[one-shot HSE06 on r2SCAN+rVV10 orbitals and geometries] a free-standing (100) film of 6 cation layers cut from rutile (P42/mnm) TiO2, 2×2 cell, with 3 HF taken up on each face per 54 Å² cell (remark: not checked against measurements; sensitive to the arrangement of H; one-shot gaps come out too wide in this compound; the k-mesh can miss a band edge): electron affinity (mean of both faces) = 4.44 eV, theoretical band gap (counting any surface states) = 4.07 eV
[DFT-r2SCAN] amorphous In-Zn-O with In:Zn = 1:3, In atom (bonded to 5 O; 3.77 Å from the defect) at interstitial H (charge -1; as H on metal; nearest metals Zn at 1.6 Å, Zn at 1.7 Å, Zn at 2.6 Å, Zn at 2.6 Å and Zn at 2.8 Å) (remark: such values missed their lab check, which had only other elements; a learned potential made the glass; usually not the lowest form at this charge; includes a lasting rearrangement of the glass): quadrupole coupling C_Q of ¹¹⁵In = -236 MHz, field-gradient asymmetry η = 0.40
[PBE0-D3(BJ)//ωB97X-D3(BJ)] gaseous AlF2Cl, name: chlorodifluoroaluminium: vertical ionization energy = 12.69 eV, adiabatic ionization energy = 12.16 eV
[r2SCAN+rVV10//rev-vdW-DF2] reaction 5/2 TiSi(s) + SiHCl3(g) → 7/4 TiSi2(s) + 3/4 TiCl4(g) + 1/2 H2(g) (remark: this method missed its lab check, putting depositions too far uphill): electronic reaction energy = -0.23 eV, reaction free energy with each gas at 1 bar (200 °C) = -0.43 eV, reaction free energy with each gas at 1 bar (300 °C) = -0.46 eV, reaction free energy with each gas at 1 bar (400 °C) = -0.50 eV
[DFT-r2SCAN] hexagonal molybdenum monocarbide (MoC) (P-6m2), vacancy-mediated migration of Al, on Mo's site, paired with a vacancy of Mo (remark: not checked against measurements; activation energies built on it missed their lab check): migration barrier (within the (001) plane) = 2.54 eV, upper bound on the migration barrier (in all three dimensions) = 3.43 eV, top of the highest hop in which the guest moves (above the lowest guest-vacancy pair) = 0.98 eV
[r2SCAN+rVV10] bare Mo(110), reaction PhCOOH → C7H5O2* + H* (by C-H scission; PhCOOH = benzoic acid), 1.12 nm² cell (remark: this method missed its lab check on barriers): activation barrier (from the adsorbed state) = 1.07 eV, transition-state energy (relative to the separated reactants) = -3.17 eV
[ωB97X-D3(BJ)] the gas-phase oxidative addition Mo(CH2CHCH2)Cp(CO) + CH3CH2I → Mo(CH2CHCH2)(C2H5)CpI(CO): C-I distance (broken bond, in the product) = 3.24 Å, C-I Mayer bond order (broken bond, in the product) = 0.00, Mo-C distance (new bond in the product) = 2.27 Å, Mo-C Mayer bond order (new bond in the product) = 0.97, Mo-I distance (new bond in the product) = 2.81 Å, Mo-I Mayer bond order (new bond in the product) = 0.87
[r2SCAN on r2SCAN+rVV10 geometries] clean Rh(111), surface Rh atom (bonded to 9 Rh, and to S of the adsorbate; 0.1 Å above the adsorbate-free surface's top heavy atom; one of 3 alike) beside adsorbed atomic S, coverage 1.01 per nm²: Bader charge of Rh (ground state) = 0.03 e, Bader charge of Rh (with the core hole, counting its charge) = -0.09 e